Simulation summary

formula  symmetry  case  theory  remark  highest optical phonon frequency at Γ [cm-1]
Ti2VSi2  P4/mbm  +0.5% uniaxial strain along [110]  MACE-MPA-0 (machine-learned potential)  without LO-TO splitting  418
InGaSc2N4  R3m  -  DFT (PBEsol)  without LO-TO splitting  677
BiSbV2O8  P2  +4.5% biaxial strain in the (100) plane  DFT (r2SCAN)  without LO-TO splitting  904
Al7P2As3Sb2  R3m, No. 160  -  DFT (r2SCAN)  without LO-TO splitting  450